Simulation summary

At the DFT-r2SCAN level, zinc germanium nitride (#166) (under biaxial strain of +1% in the (10-10) plane) shows a strain perpendicular to the (10-10) plane of -0.530 %.